Simulation summary

1. ScK2SbS4 in #10: PBEsol transverse wave speed c_T in a polycrystalline solid 3.025 km s⁻¹, Debye temperature from elastic constants 347.2 K
2. ordered Ga0.5Al0.5P0.75Sb0.25 in #38: PBEsol transverse wave speed c_T in a polycrystalline solid 3.323 km s⁻¹, Debye temperature from elastic constants 390.9 K
3. NiLa2Sb in #38: HSE06 transverse wave speed c_T in a polycrystalline solid 2.016 km s⁻¹, Debye temperature from elastic constants 221.4 K
4. PdRhWV in #47: HSE12 transverse wave speed c_T in a polycrystalline solid 3.300 km s⁻¹, Debye temperature from elastic constants 454.6 K
5. CdBe2S2Se in #36: PBEsol transverse wave speed c_T in a polycrystalline solid 3.002 km s⁻¹, Debye temperature from elastic constants 381.7 K
6. CdZnSrF6 in #149: PBEsol transverse wave speed c_T in a polycrystalline solid 2.204 km s⁻¹, Debye temperature from elastic constants 297.4 K
7. YLaP2 in #123: PET-OMAD-S (machine-learned potential) transverse wave speed c_T in a polycrystalline solid 2.732 km s⁻¹, Debye temperature from elastic constants 312.0 K
8. PtCo3Mo2 in #187: PBEsol transverse wave speed c_T in a polycrystalline solid 2.737 km s⁻¹, Debye temperature from elastic constants 390.8 K
9. MgGdPtGe2 in I-4m2: r2SCAN transverse wave speed c_T in a polycrystalline solid 2.502 km s⁻¹, Debye temperature from elastic constants 311.4 K
10. LaY4Si2O12 in C2/m: PBEsol transverse wave speed c_T in a polycrystalline solid 3.746 km s⁻¹, Debye temperature from elastic constants 538.8 K
11. Ir3CoW2 in #166: PBEsol (remark: not the ground state) transverse wave speed c_T in a polycrystalline solid 2.848 km s⁻¹, Debye temperature from elastic constants 390.1 K
12. RuFe2YLa2Si6 in #12: PET-OMat-S (machine-learned potential) transverse wave speed c_T in a polycrystalline solid 2.798 km s⁻¹, Debye temperature from elastic constants 355.4 K